Computed values

Q: What does DFT (r2SCAN) give for Mg$_{5}$Au$_{3}$ (P6$_{3}$/mcm)?
A: The unscreened Drude plasma energy is 5.39 eV, the unscreened plasma energy (minimum over polarisation directions) is 5.02 eV, the lowest plasmon energy is 9.07 eV, the plasmonic quality factor −ε$_{1}$/ε$_{2}$ at 633 nm is 1.7, the solar absorptance of an opaque sample is 18 % and the visible light transmittance of a 10 nm film is 27 %.

Task: estimate the r²SCAN+rVV10 result for C$_{4}$H$_{2}$ClN$_{3}$O$_{2}$ (Pna2$_{1}$).
Answer: hole effective mass along c 3.7 m_e and hole effective mass along the a axis 13 m_e

Q: What does DFT (r2SCAN) give for HoVO4 (I41/amd)?
A: The electron effective mass for density of states calculations is 1.2 m_e, the effective density of states in the conduction band at room temperature is 3.3e+19 cm^-3, the energy offset of the second conduction band from the first is 0.59 eV, the effective mass of holes is 4.2 m_e, the valence-band density-of-states effective mass is 6.2 m_e and the effective density of states for holes at room temperature is 3.8e+20 cm^-3.

Q: What does DFT (r2SCAN) give for Cs$_{4}$YAc$_{3}$O$_{8}$ (R$\bar{3}$m)?
A: The electron effective mass m* is 0.57 m_e.

Task: estimate the DFT (r2SCAN) result for germanium dioxide (C2/m).
Answer: electron m* (∥ b) 0.26 m_e, effective electron mass at 7° to the [10$\bar{1}$] direction 0.31 m_e and electron effective mass in a direction tilted 24 degrees from the perpendicular to the ab plane 0.35 m_e

Q: What does r²SCAN+U shifted to the HSE06 gap give for MnSe$_{3}$O$_{9}$ (Cc)?
A: The absorption threshold for vertical transitions at α = 1 μm⁻¹ is 3.33 eV, the calculated absorption onset energy minus bandgap is 0.09 eV, the absorption threshold for vertical transitions at α = 10 μm⁻¹ is 4.38 eV, the optical absorption coefficient for vertical transitions at a wavelength of 589 nm is 0.00 per μm and the ideal solar cell efficiency η (thickness L = 0.5 μm, direct absorption) is 1.9 %.

Task: estimate the DFT (r2SCAN) result for Mg$_{5}$MnPt$_{6}$ (Immm) (remark: metallic, and in good metals electrons carry most of the heat).
Answer: Pugh ratio (K/G) 2.14, v$_{l}$ 4.38 km s⁻¹, sound velocity v$_{T}$ (shear mode) 2.35 km s⁻¹, Debye velocity 2.62 km s⁻¹, T$_{D}$ 314 K and minimum phonon thermal conductivity 0.82 W/(m·K)

Task: estimate the DFT (r2SCAN) result for γ0-lithium magnesium orthosilicate.
Answer: r2SCAN-calculated gap in the absence of spin-orbit effects 5.58 eV